Computed values

[GGA-PBE] HCdOCl (P63mc), S substituting for Cl, 1 in 8: net magnetic moment of the simulation cell (spin only) = 0.999 Bohr magnetons, maximum local spin moment = 0.415 Bohr magnetons
[DFT-LDA] Ga5AlN6 (P3m1), N-site Si (site 6 of 6), 5.56% Si (remark: doubtful: the moment doesn't fit the electron count, so bands are partly filled on this k-mesh): net magnetic moment of the simulation cell (spin only) = 0.750 Bohr magnetons, maximum local spin moment = 0.138 Bohr magnetons
[DFT-LDA] Hf3ZrSe8 (P-3m1), neutral Hf vacancy (site 2 of 2), 36-atom cell (remark: doubtful): net magnetic moment of the simulation cell (spin only) = 0.000 Bohr magnetons, maximum local spin moment = 0.000 Bohr magnetons
[r²SCAN+D3(BJ)] Sc3InAlN5 (Cm), N-site C (next to 1 In and 5 Sc), 1 in 15 (remark: doubtful: the moment doesn't fit the electron count, so bands are partly filled on this k-mesh): net magnetic moment of the simulation cell (spin only) = 0.525 Bohr magnetons, maximum local spin moment = 0.198 Bohr magnetons
[GGA-PBEsol] CaAg2GeO4 (I-42m), O-site N, 1 in 16 (remark: doubtful): net magnetic moment of the simulation cell (spin only) = 0.330 Bohr magnetons, maximum local spin moment = 0.072 Bohr magnetons
[r2SCAN meta-GGA] Ba2LaTaO6 (R-3), neutral Ta interstitial, 30-atom cell: net magnetic moment of the simulation cell (spin only) = 1 Bohr magnetons, maximum local spin moment = 0.178 Bohr magnetons
[PBE+D3(BJ)] LuGaAl2O6 (R3), neutral Al vacancy (site 2 of 2), 40-atom cell: net magnetic moment of the simulation cell (spin only) = 3 Bohr magnetons, maximum local spin moment = 0.469 Bohr magnetons
[PBEsol+D3] Si2N2O (Cmc2_1), O-site As, 1 in 6: net magnetic moment of the simulation cell (spin only) = 1 Bohr magnetons, maximum local spin moment = 0.300 Bohr magnetons
[GGA-PBE] Ge3Si3N8 (Pm), C substituting for N (site 6 of 8), 1 in 16: net magnetic moment of the simulation cell (spin only) = 1 Bohr magnetons, maximum local spin moment = 0.237 Bohr magnetons
[HSEsol] W4S7Se (P3m1), S-site Cl (site 2 of 7), 3.57% Cl (remark: doubtful): net magnetic moment of the simulation cell (spin only) = 1 Bohr magnetons
[DFT-LDA] Ga2AlP3 (P3m1), neutral Al vacancy defect, 24-atom cell (remark: doubtful): net magnetic moment of the simulation cell (spin only) = 0.000 Bohr magnetons, maximum local spin moment = 0.000 Bohr magnetons
[GGA-PBEsol] Sc2GeSiO7 (Cm), O-site N (site 3 of 5), 7.14% N: net magnetic moment of the simulation cell (spin only) = 1 Bohr magnetons, maximum local spin moment = 0.492 Bohr magnetons
[GGA-PBE] InAl2P3 (P3m1), Ge substituting for Al (site 2 of 2), 1 in 8 (remark: doubtful: the moment doesn't fit the electron count, so bands are partly filled on this k-mesh): net magnetic moment of the simulation cell (spin only) = 0.553 Bohr magnetons, maximum local spin moment = 0.092 Bohr magnetons
[DFT-LDA] Mg3ZnO4 (Pm-3m), neutral Zn vacancy, 32-atom cell (remark: doubtful): net magnetic moment of the simulation cell (spin only) = 0.240 Bohr magnetons, maximum local spin moment = 0.013 Bohr magnetons
[DFT-LDA] TlPF6 (R-3m), Tl-site Cd, under -1% of biaxial strain in the (0001) plane (on the ordered crystal's own axes), 1 in 4: net magnetic moment of the simulation cell (spin only) = 1 Bohr magnetons, maximum local spin moment = 0.956 Bohr magnetons
[RPBE] SrTiGeO5 (P2_1/c), Ge-site Ga, 1 in 4 (remark: doubtful): net magnetic moment of the simulation cell (spin only) = 0.004 Bohr magnetons, maximum local spin moment = 0.001 Bohr magnetons
[HSE06 hybrid DFT] Pb4S3Se (I4/mmm), Se-site As, 1 in 4: net magnetic moment of the simulation cell (spin only) = 1 Bohr magnetons, maximum local spin moment = 0.214 Bohr magnetons
[TASK] GeSi9 (Cm), neutral Si vacancy (site 8 of 9), 30-atom cell: net magnetic moment of the simulation cell (spin only) = 2 Bohr magnetons, maximum local spin moment = 0.199 Bohr magnetons
[DFT-LDA] In2SbAs (P-4m2), neutral interstitial As, 32-atom cell (remark: doubtful: the moment doesn't fit the electron count, so bands are partly filled on this k-mesh): net magnetic moment of the simulation cell (spin only) = 0.706 Bohr magnetons, maximum local spin moment = 0.164 Bohr magnetons
[HSE06 hybrid DFT] 3C-BaRuO3, Ba-site Pb, 1 in 7: net magnetic moment of the simulation cell (spin only) = 14 Bohr magnetons, maximum local spin moment = 1.126 Bohr magnetons
[PBEsol0] Si6CN7 (P1), close pair (remark: doubtful): net magnetic moment of the simulation cell (spin only) = 2 Bohr magnetons
[HSE06+D3(BJ)] InAs (P3m1), neutral In vacancy, 36-atom cell (remark: doubtful): net magnetic moment of the simulation cell (spin only) = 1 Bohr magnetons
[GGA-PBEsol] Li2ZrWO6 (R3), neutral antisite Li on the W sublattice, 40-atom cell: net magnetic moment of the simulation cell (spin only) = 4.999 Bohr magnetons, maximum local spin moment = 0.607 Bohr magnetons
[r2SCAN meta-GGA] Ba2ZrTiO6 (Fm-3m), neutral Zr vacancy defect, 40-atom cell (remark: doubtful: the moment doesn't fit the electron count, so bands are partly filled on this k-mesh): net magnetic moment of the simulation cell (spin only) = 3.333 Bohr magnetons, maximum local spin moment = 0.395 Bohr magnetons